First-principles data

| Formula | Case | Functional | Remark | Ionic polarization P_ion (nominal charges) [μC/cm²] |
|---|---|---|---|---|
| TiO2 in the rutile structure with Gd on 1 of the Ti sites and F on 1 of the O sites in 16 formula units | lowest arrangement found, stress-free, space group Cm, the ideal rutile cell's axes a ≤ b | r2SCAN+rVV10 | not checked against measurements; the rutile cell can't hold a distortion that may lower it; the cell is polar, so this may be a frozen ferroelectric's response; undoped rutile TiO2 comes out much too soft; includes local shifts around the defects | 8.6 |
| 8-formula-unit perovskite BaZrO3 cell containing 2 Nd in place of Ba and 1 vacant Ba site | lowest arrangement found, stress-free, space group Pmm2, pseudocubic axes a ≤ b ≤ c | DFT (LDA) | not checked against measurements; the cell is polar, so this may be a frozen ferroelectric's response; includes local shifts around the defects | 16.3 |
| anatase TiO2 with 1 Zn for Ti and 1 interstitial Zn in 16 formula units | lowest arrangement found, stress-free, space group Pmm2, the ideal anatase cell's axes a ≤ b | r2SCAN+rVV10 | not checked against measurements; functionals give different space groups; the cell is polar, so this may be a frozen ferroelectric's response; includes local shifts around the defects | 3.2 |
| Ba-substituted Ruddlesden-Popper Sr4Ti3O10 (2 Ba on Sr sites per 2 f.u.) | lowest arrangement found, stress-free, space group I4mm, the ideal Ruddlesden-Popper cell's axes a ≤ b | DFT (LDA) | not checked against measurements; functionals disagree on whether it's polar; the cell is polar, so this may be a frozen ferroelectric's response; includes local shifts around the defects | 1.0 |
| rutile TiO2 with 1 Bi for Ti and 1 F for O in 16 formula units | lowest arrangement found, stress-free, space group Fmm2, the ideal rutile cell's axes a ≤ b | DFT (LDA) | not checked against measurements; the rutile cell can't hold a distortion that may lower it; functionals disagree on whether it's polar; the cell is polar, so this may be a frozen ferroelectric's response; undoped rutile TiO2 comes out much too soft; includes local shifts around the defects | 8.6 |
| perovskite (BaTiO3)_8 containing 1 substitutional Cd at Ba positions | stress-free, space group Cm, pseudocubic axes a ≤ b ≤ c | r2SCAN+rVV10 | not checked against measurements; functionals give different space groups; the cell is polar, so this may be a frozen ferroelectric's response; includes local shifts around the defects | 28.3 |
| anatase TiO2:Ga,V (1 Ga and 1 V at Ti sites, 16-formula-unit cell) | lowest arrangement found, stress-free, space group P1, the ideal anatase cell's axes a ≤ b | DFT (PBEsol) | not checked against measurements; the cell is polar, so this may be a frozen ferroelectric's response; includes local shifts around the defects | 4.2 |
| (Bi, Sc) co-substituted perovskite CaTiO3 (2 Bi on Ca sites and 2 Sc on Ti sites per 8 formula units) | one quasi-random cell, stress-free, space group P1, pseudocubic axes a ≤ b ≤ c | DFT (LDA) | not checked against measurements; the perovskite cell's tilts and polarity may come from its cation order; the cell is polar, so this may be a frozen ferroelectric's response; includes local shifts around the defects | 12.3 |
| TiO2 in the rutile structure with Gd on 1 of the Ti sites and H on 1 of the interstitial sites in 16 formula units | lowest arrangement found, stress-free, space group P1, the ideal rutile cell's axes a ≤ b | DFT (PBEsol) | not checked against measurements; the rutile cell can't hold a distortion that may lower it; the cell is polar, so this may be a frozen ferroelectric's response; undoped rutile TiO2 comes out much too soft; includes local shifts around the defects | 11.2 |